Computed values

Crystal; Space group; System; Theory; Result
Cs2TlCl5; I4mm; -1.5% uniaxial strain along [110]; HLE16; average electron effective mass 1.32 m_e
Rb2AgCrI6; P-3m1; -; DFT-HSE06; volume 41.9 Å3/atom
Ba2LaTaO6; R-3; +1.5% uniaxial strain along [1-100]; DFT-r2SCAN; "elastic strain energy 0.335 meV per atom; uniaxial stress (+ tensile, − compressive) 1.672 GPa"
Pb2SnTiO6; Fm-3m; -; DFT-HSE06; theoretical bandgap 3.76 eV